{"formula": "hexagonal Zn₂InAlO₅", "sg": "P6₃/mmc, hexagonal", "case": "+1% biaxial strain parallel to (0001)", "xc": "r²SCAN", "frequency of the lowest Γ-point optical mode (negative values denote imaginary frequencies) [1/cm]": 32.30, "average high-frequency dielectric constant": 3.813, "n_avg (long-wavelength limit, mean over directions)": 1.953, "birefringence (n_e − n_o)": -0.037}
{"formula": "tetragonal ScCd₂AsO₆", "sg": "P4/mmm, tetragonal", "xc": "PET-OMat-S (machine-learned potential)", "frequency of the lowest Γ-point optical mode (negative values denote imaginary frequencies) [1/cm]": -267.1}
{"formula": "hexagonal carborundum", "sg": "P6₃/mmc, hexagonal", "xc": "DFT-LDA", "frequency of the lowest Γ-point optical mode (negative values denote imaginary frequencies) [1/cm]": 183.6}
{"formula": "hexagonal LaAu₂", "sg": "P6/mmm, hexagonal", "xc": "r²SCAN", "frequency of the lowest Γ-point optical mode (negative values denote imaginary frequencies) [1/cm]": 49.35}
{"formula": "Li2SiWO6", "sg": "P4/m", "xc": "GGA-PBEsol", "frequency of the lowest Γ-point optical mode (negative values denote imaginary frequencies) [1/cm]": -189.6}
{"formula": "rhombohedral Cd₂PI", "sg": "R3m, rhombohedral", "case": "-0.75% biaxial strain parallel to (0001)", "xc": "PBE+D3(BJ)", "frequency of the lowest Γ-point optical mode (negative values denote imaginary frequencies) [1/cm]": 38.21}
{"formula": "ScFe2", "sg": "Fd-3m", "xc": "SevenNet-l3i5 (machine-learned potential)", "frequency of the lowest Γ-point optical mode (negative values denote imaginary frequencies) [1/cm]": 155.4}
{"formula": "ferrous selenide", "case": "sheet, uniaxial strain ε_xx = +1%, x ∥ shortest lattice vector", "xc": "DFT-LDA", "remark": "doubtful", "frequency of the lowest Γ-point optical mode (negative values denote imaginary frequencies) [1/cm]": 138.0}